Simulation summary

Within rev-vdW-DF2, a layer of F adatoms on Si-terminated PtSi (011) (axes b < a < c) (in-plane cell area 1.58 nm²) (remark: the surface itself rearranges; may be far too high, as forms that rebuild the surface were set aside) is found to have a work function (6.3 per nm²) of 6.26 eV, a mean Bader charge per adsorbate (6.3 per nm²) of -0.84 e, a work function (10.1 per nm²) of 6.58 eV and a mean Bader charge per adsorbate (10.1 per nm²) of -0.84 e.

I adlayer on the mixed Hf/N-terminated HfN(100) surface (in-plane cell area 1.03 nm²) was studied in rev-vdW-DF2 (remark: the program warned about an electronic state), where its work function (1.0 per nm²) equals 3.80 eV, its mean Bader charge per adsorbate (1.0 per nm²) equals -0.68 e, its work function (1.9 per nm²) equals 4.26 eV, its mean Bader charge per adsorbate (1.9 per nm²) equals -0.64 e, its work function (2.9 per nm²) equals 4.64 eV and its mean Bader charge per adsorbate (2.9 per nm²) equals -0.60 e.